First-principles data

Task: estimate the DFT-PBEsol result for SrLaCa2Au4Ga4 (C2/m).
Answer: mean distance from Sr to its 14 nearest neighbours 3.378 Å and mean distance from La to its 14 nearest neighbours 3.358 Å